Simulation summary

With r2SCAN+rVV10, we obtain for the reaction OH* + benzotriazole → C6H4N3* + H2O on SiOCH, modeled as methylated amorphous SiO₂ with 2.8 Si-CH₃ and 1.4 OH per nm² (cell footprint 1.45 nm²) (remark: this method missed its lab check on barriers; one patch of a glass that a learned potential made; the slab may have a lower form) an activation barrier relative to the adsorbed state of 1.37 eV and a transition-state energy referenced to the reactants at infinite separation of 0.43 eV.
Calculations on the reaction GeH3CH3(g) → GeH2CH3* + H* (dissociative adsorption) at two bonded surface atoms (bare Si and bare Si) on H-covered Si(110) surface, apart from the reacting sites (cell cross-section 1.25 nm² parallel to the surface) with HSE06-D3(BJ)//r2SCAN+rVV10 with a ωB97M-V cluster correction (remark: r2SCAN+rVV10 missed its lab check on barriers) yield an Ea from the adsorbed state of 0.52 eV, an apparent barrier referenced to separated reactants of -0.08 eV, an activation energy of the reverse reaction of 2.41 eV and an Ea,overall (largest energy increase from any state to a later one) of 0.52 eV.
With rev-vdW-DF2//r2SCAN+rVV10, we obtain for the reaction AlH3(NMe3) → AlH3* + NMe3* (AlH3(NMe3) = trihydrido(trimethylamine)aluminium) on bare Cu(111) (0.88 nm² cell) (remark: r2SCAN+rVV10 missed its lab check on barriers; the saddle may be that of another motion) an activation barrier relative to the adsorbed state of 0.71 eV and a transition-state energy referenced to the reactants at infinite separation of -0.77 eV.
Calculations on the reaction O-H* + Ru(dmbd)(CO)3 → O-Ru(CO)3(dmbd·H)* (Ru(dmbd)(CO)3 = tricarbonyl(2,3-dimethylbutadiene)ruthenium) on a-HfO₂ (6.7 OH/nm²) (cell footprint 1.19 nm²) with r2SCAN+rVV10 (remark: this method missed its lab check on barriers; a lower path may exist; one patch of a glass that a learned potential made) yield an activation barrier relative to the adsorbed state of 1.83 eV and a transition-state energy referenced to the reactants at infinite separation of 0.74 eV.
Calculations on the reaction SnCl2(g) + H* → SnHCl2* (insertion in a surface bond) at a surface Ge atom next to Si on H-terminated Si(001)-(2×1) (calculated in a cell of 2.36 square nanometers) with HSE06-D3(BJ)//r2SCAN+rVV10 with a ωB97M-V cluster correction (remark: not checked against measurements) yield an activation energy Ea measured from the adsorbed state of 1.57 eV, an E(TS) − E(separated reactants) of 0.86 eV, an activation barrier for the reverse reaction of 1.63 eV and an overall ΔE‡ (greatest rise from any state to any that follows it) of 1.57 eV.
With r2SCAN+rVV10, we obtain for the reaction N-SiH2I* + NH2 → N-SiHI* + NH3 (hydrogen abstraction by a radical; following N-H* + SiH2I2 → N-SiH2I* + HI; the grafted Si is bonded to one NH of the surface) on β-Si3N4(0001) with 6.0 NH2 and 6.0 NH per nm² (1.50 nm² cell) (remark: not checked against measurements) an activation energy Ea measured from the adsorbed state of 0.08 eV, an E(TS) − E(separated reactants) of -0.17 eV, a backward activation energy from the adsorbed product complex of 1.07 eV and a maximum rise in energy from any state to a later one on the full reaction and desorption profile of 0.32 eV.
Calculations on the reaction C6H11O* + H* → C6H12O at a full inhibitor layer of 3-hexyne (bound by hexyne + H* → C6H11*; 2.7 per nm²) on a-TiO₂ (4.1 OH/nm²) (cell footprint 1.46 nm²) with r2SCAN+rVV10 (remark: this method missed its lab check on layers' densities and losses; one patch of a glass that a learned potential made) yield an energy barrier of 0.81 eV, a reaction energy to the adsorbed products of 0.69 eV, a reaction energy with products at infinite separation of 2.08 eV and a desorption energy of the gaseous by-product of 1.39 eV.
Calculations on the reaction Si-O + HF → Si-F + H-O of one molecule with one Si-O bond in glassy MgSiO₃ (averaged over 3 representative bonds) with rev-vdW-DF2 on r2SCAN+rVV10 geometries (remark: barely checked against measurements; a learned potential made the glass; probably about 0.2 eV too low, to judge by coupled cluster on molecules; the search is unsure in glasses with a metal; many such bonds gave no path; at some sites the attacked bond doesn't fully break; at some sites a higher saddle may lie on the way; at some sites it includes the molecule's move from another atom, where it may react more easily) yield a barrier height from the molecule's lowest-energy configuration adjacent to the bond of 1.33 eV.
Calculations on the reaction Sn (second layer) + Si (top layer) → Sn (top layer) + Si (second layer) (direct exchange between the top two layers; the two bonded atoms swap places directly, with no adatom or vacancy to help) on hydrogen-covered silicon (001)-2×1 surface with its in-plane lattice parameter changed by −3.0% (cell cross-section 2.22 nm² parallel to the surface) with HSE06-D3(BJ)//r2SCAN+rVV10 (remark: not checked against measurements) yield an energy barrier of 2.52 eV and an activation energy of the reverse reaction of 2.59 eV.
With RPBE//r2SCAN+rVV10, we obtain for the etch step HF(g) → F (on 1 Ga) + H (on 1 O) (HF splitting its H-F bond, starting over Ga and O) on fluorinated β-Ga2O3(010), with 2.9 terminal F and 8.7 bridging F per nm² (computational cell spanning 1.37 nm² in the surface plane) (remark: not checked against measurements; a higher saddle may lie on the way; the surface is metastable, as it has a lower form) an Ea (from the adsorbed state) of 1.06 eV, a ΔE‡ measured from the separated reactants of 0.34 eV and a reverse barrier height of 0.28 eV.
With RPBE//r2SCAN+rVV10, we obtain for the reaction CH3* → CH2* + H* (decomposition of an adsorbed fragment; the group's H moves to a surface Si atom that is two bonds from its site) at two neighbouring atoms of a step's edge (Si-CH3 and bare Si) on otherwise H-passivated 4H-SiC(0001̄) surface with bilayer-high steps (cell cross-section 2.62 nm² parallel to the surface) (remark: r2SCAN+rVV10 missed its lab check on barriers) an energy barrier of 1.41 eV and an activation energy of the reverse reaction of 0.80 eV.
With HSE06-D3(BJ)//r2SCAN+rVV10 with a ωB97M-V cluster correction, we obtain for the etch step (*Ge)3GeF + HF(g) + H2O(g) → (*Ge)2GeF2 + *GeH + H2O(g) (HF breaking the Ge-Ge back bond, with H2O as the proton's relay) on Ge(111):H (1 H per top Ge) (computational cell spanning 1.25 nm² in the surface plane) (remark: r2SCAN+rVV10 missed its lab check on barriers) an Ea (from the adsorbed state) of 2.61 eV, a ΔE‡ measured from the separated reactants of 1.74 eV and a backward barrier from the surface-bound products of 1.69 eV.
Calculations on the reaction HBpin → C6H12BO2* + H* (by C-H scission, on the surface's metal atoms; HBpin = pinacolborane) on clean (100) surface of TiN (cell footprint 1.16 nm²) with optB88-vdW//r2SCAN+rVV10 (remark: r2SCAN+rVV10 missed its lab check on barriers) yield an activation barrier relative to the adsorbed state of 2.11 eV and a transition-state energy referenced to the reactants at infinite separation of 0.52 eV.
With rev-vdW-DF2//r2SCAN+rVV10, we obtain for the etch step NF3(g) → 3 F (each on 1 Ga) + N (on 1 N), which frees N2 (NF3 breaking its N-F bond) on adsorbate-free GaN(101̄0) (computational cell spanning 0.99 nm² in the surface plane) (remark: not checked against measurements) an Ea (from the adsorbed state) of 0.04 eV, a ΔE‡ measured from the separated reactants of -0.24 eV, a reverse barrier height of 7.39 eV and an overall activation barrier ΔE‡ (largest uphill difference between any state and a subsequent one) of 0.04 eV.